First-principles data

When wurtzite CdSe (P6₃mc) in which 1.39% of the Se sites hold I, a dopant density of 2.4×10²⁰ cm⁻³ (periodic array of neutral dopants, at the undoped r2SCAN+rVV10 lattice, no spin-orbit coupling) is calculated with LAK on r2SCAN geometries (remark: not checked against measurements), the dopant scattering potential for electrons (rms matrix element times cell volume, between states 0.30 Å⁻¹ apart and 0.56 eV from the band edge) is 100 eV Å³.

We ran r²SCAN on phosphorus-doped In₂O₃ (Ia-3) containing 9.5×10²⁰ cm⁻³ of substitutional P_In (3.12% of that sublattice) (periodic array of neutral dopants, site beside 6 O, at the undoped r2SCAN lattice, site symmetry 2, no spin-orbit coupling) (remark: not checked against measurements) and found that its dopant scattering potential for electrons (rms matrix element times cell volume, between states 0.62 Å⁻¹ apart and 1.21 eV from the band edge) is 5 eV Å³.